According to r²SCAN, HfZr2NiPd3As4 in #6 has a plasma frequency of 1.01 eV, a rms Fermi velocity of 2.69 ×10⁵ m/s, a resistivity times mean free path of 138 ×10⁻¹⁶ Ω m², a lowest plasma frequency of 0.77 eV, a highest plasma frequency of 1.14 eV and a resistivity times mean free path along best axis of 102 ×10⁻¹⁶ Ω m². According to HSE, CsBe2VCl8 in #148 has a computed band gap of 2.74 eV.